DFT results

With r2SCAN+rVV10, we obtain for In (001) grown on MgF₂ (100) (remark: this method failed a lab check: work of separation) a work of separation of 0.227 J/m². Calculations on the Hf-Re-Al compound Hf₂ReAl (P4/mmm) with r²SCAN yield a shear modulus of 96 GPa and a Young's modulus of 240 GPa. With r²SCAN, we obtain for Sc₅HfN₅ (scandium hafnium nitride) (C2/m) a shear modulus of 146 GPa and a Young's modulus of 350 GPa. Calculations on Sc₂B₂O (Amm2) with r²SCAN yield a bulk modulus of 140 GPa. With r2SCAN+rVV10, we obtain for GaSb (100) grown on LiI (100) a work of separation of 0.416 J/m², a shortest distance across of 2.99 Å and an interface dipole of 0.392 eV. With r2SCAN+rVV10 with HSE06 band edges, we obtain for Amm2 KNbO3(100) on Pbam PbZrO3(001), fit 2 a valence offset (film less substrate) of -1.63 eV and a conduction offset (film less substrate) of -1.87 eV. With r2SCAN+rVV10, we obtain for Co₂FeAl (111) grown on BAs (111)A, fit 3 (remark: this method failed a lab check: work of separation) a work of separation of 3.82 J/m². With r2SCAN+rVV10, we obtain for P4/mbm RbAlF4(001) on P4/mmm TlAlF4(001) a work of separation of 0.745 J/m², a shortest distance across of 2.70 Å and an interface dipole of -1.51 eV. Calculations on Fd-3m Si(100) on I41/amd TiO2(112) with r2SCAN+rVV10 with HSE06 band edges yield a valence offset (film less substrate) of 2.55 eV and a conduction offset (film less substrate) of 0.0742 eV. In the lab, the interface of Si with TiO2 (amorphous) shows a conduction band offset of 0.1 eV (TiO2's edge is the higher, film). In the lab, the interface of Si with TiO2 (anatase) shows a valence band offset of 1 eV (Si's edge is the higher, film, amorphous interfacial layer present, temperature-dependent leakage current). Calculations on Fm-3m SrCl2(111) on R-3m GeSb2Te4(0001) with r2SCAN+rVV10 with HSE06 band edges yield a valence offset (film less substrate) of -3.33 eV and a conduction offset (film less substrate) of 3.09 eV. Calculations on P63/mmc Ti(10-10) on Fm-3m CaS(100) with r2SCAN+rVV10 with HSE06 band edges (remark: this method failed a lab check: a barrier's change between two metals on one substrate) yield an electron barrier of 0.326 eV and a hole barrier of 3.07 eV. With r2SCAN+rVV10 with HSE06 band edges, we obtain for Fm-3m AgCl(100) on P42/nmc Zn3P2(100), fit 2 a valence offset (film less substrate) of -1.41 eV and a conduction offset (film less substrate) of -0.218 eV.